Calculated properties

With PET-OMat-S+D3(BJ) (machine-learned potential), we obtain for scandium gallium aluminum nitride (Sc2GaAlN4) in P4/mmm an E_f of -1.34 eV atom⁻¹.

Calculations on YRhNi intermetallic in Imma with MS0 yield an E_f of -0.60 eV atom⁻¹.